Calculated properties

Calculations on the reaction RuO4 → RuO3* + O* on Cu native-oxide surrogate, Cu2O(100) with 5.6 bridging OH per square nanometer (in-plane cell area 1.43 nm², pressure of the gas 10 Pa) with transition-state theory on optB88-vdW//r2SCAN+rVV10 (remark: r2SCAN+rVV10 missed its lab check on sticking probabilities; a lower path may exist; a spin crossing wasn't calculated; a structure isn't fully relaxed; an electron probably moves on adsorption; its electronic state is in doubt; with estimated vibrations) yield a log10 of the rate constant from the adsorbed state in s⁻¹ at 250 °C of 2.1.

With LAK on r2SCAN geometries, we obtain for an O atom (bonded to 1 In and 2 Ga; 3.00 Å from the defect) at interstitial H (charge -1; as H on metal; nearest metals Ga at 1.5 Å, In at 3.0 Å, In at 3.0 Å, Ga at 3.1 Å and Ga at 3.2 Å) in amorphous In-Ga oxide (In:Ga = 1:2) (remark: such values missed their lab check; a learned potential made the glass; usually not the lowest form at this charge) a ¹⁷O quadrupole coupling C_Q (eQV_zz/h) of 4.89 MHz.

With r2SCAN, we obtain for interstitial H near the interface of nitrided SiO2 on 4H-SiC(11-20) (host a-SiO2, depth from interface 2: 3.8 Å, bonded neighbors: 1 N at q = +1, 1 Si at q = -1) (remark: one site in one model; its depth differs with its charge; the same calculation in HSE06 missed its lab check) an effective U for charge state 0 of -2.47 eV.

Calculations on the Σ3 (11 11 -1)/(115)[1-10] asymmetric tilt grain boundary in fcc Ir with PBEsol+SOC + Landauer transport (remark: the same calculation in r2SCAN missed its lab check; may include another fault beside the boundary) yield an areal resistance of 0.364 fΩ m², a mean electron reflection probability for incidence from the (11 11 -1) grain of 40.9 %, a mean electron reflection probability for incidence from the (115) grain of 41.6 % and an area-normalized Landauer conductance of 1.133 ×10¹⁵ S/m².

With ωB97M-V//ωB97X-D3(BJ), we obtain for gaseous HfClBr2 (name: dibromochlorohafnium) an energy change on structural relaxation of the cation after vertical ionization of -0.22 eV and a ΔE for anion relaxation from the neutral equilibrium structure of -0.03 eV.

With r2SCAN, we obtain for h-BN-like GaN with 8.33% Er substitution on the cation sublattice, layers constrained to be planar (unstressed, disorder represented by a single Ga44Er4N48 quasirandom cell) (remark: not checked against measurements) a lattice parameter a of 3.361 angstrom and a unit-cell edge c of 4.747 angstrom.

With r2SCAN, we obtain for cubic Cu2TiAl (Fm-3m, cubic) (r2SCAN-relaxed structure) a G/A (ballistic) across (001) of 0.605 ×10¹⁵ S/m², a G/A (ballistic) across (110) of 0.646 ×10¹⁵ S/m² and a G/A (ballistic) across (111) of 0.691 ×10¹⁵ S/m².

Calculations on a silver dopant on a zinc site (Ag(Zn)) in wurtzite ZnO (net magnetization 1 μB (q = 0), 0 μB (q = -1)) with HSE06 (remark: such values missed their lab check) yield a structural relaxation energy of the q = 0 state from the atomic positions of the q = -1 state of 0.68 eV, a mean number of phonons emitted (Huang–Rhys factor) on relaxing in charge state 0 from the charge -1 geometry of 16, an effective vibrational quantum ħΩ at charge 0 along the generalized coordinate Q between charge states 0 and -1 of 37 meV, a structural relaxation energy of the q = -1 state from the atomic positions of the q = 0 state of 0.79 eV, a mean number of phonons emitted (Huang–Rhys factor) on relaxing in charge state -1 from the charge 0 geometry of 20 and an effective vibrational quantum ħΩ at charge -1 along the generalized coordinate Q between charge states 0 and -1 of 35 meV.